Simulation summary

Compound	Space group	System	Theory	Result
rhombohedral Ti8C5	No. 166	Hf dopant on a Ti site (3-fold site), 1-in-16 replacement	PBE	a-axis length 6.163 Å; c lattice constant 14.93 Å; average distance from the impurity site to the 3 nearest atoms 2.222 Å; atomic volume change ΔΩ/Ω0 1.273 %
rhombohedral NbTiC2	No. 166	Mo dopant on a Nb site, 1-in-7 replacement	PBEsol	a-axis length 3.086 Å; c lattice constant 15.12 Å; average distance from the impurity site to the 6 nearest atoms 2.187 Å; atomic volume change ΔΩ/Ω0 -0.690 %
tetragonal Ti2PbBaO6	No. 107	N dopant on an O site (next to 1 Ti), 1-in-18 replacement	PBE	a-axis length 5.513 Å; c lattice constant 9.221 Å; mean dopant–nearest-neighbour distance 1.848 Å; atomic volume change ΔΩ/Ω0 -0.316 %
gallium monoselenide	-	2D form	PBEsol	a-axis length 3.753 Å; mean nearest-neighbour (NN) spacing 2.456 Å; out-of-plane distance between the outermost atoms 4.811 Å; average distance d_avg from Se to the 3 nearest atoms 2.469 Å